formula	case	functional	remark	gallium-71 quadrupolar coupling C_Q [MHz]	asymmetry parameter of the nuclear quadrupole interaction
a-In–Ga–Zn–O with cation ratio In:Ga:Zn = 1:3:2	Ga atom (bonded to 4 O; 3.98 Å from the defect) at an O vacancy holding one H (charge -1; as H on metal; the missing O was bonded to 1 In and 2 Ga; nearest metals Ga at 1.5 Å, Ga at 1.7 Å, In at 2.7 Å, Zn at 3.1 Å and In at 3.5 Å)	r²SCAN	such values missed their lab check; a learned potential made the glass; metals trap two of the electrons, and in HSE06 such forms are almost never as stable as charge +1	9.5	0.47
melt-quenched amorphous InGaZnO4 (quench rate 3 K/ps)	Ga atom (bonded to 4 O; 3.00 Å from the defect) at an O vacancy holding one H (charge +1; as H on metal; the missing O was bonded to 1 In, 1 Ga and 2 Zn; nearest metals Zn at 1.7 Å, Zn at 1.8 Å, Ga at 2.1 Å, In at 3.0 Å and Zn at 3.2 Å)	r²SCAN	such values missed their lab check; a learned potential made the glass; includes a lasting rearrangement of the glass	15.7	0.81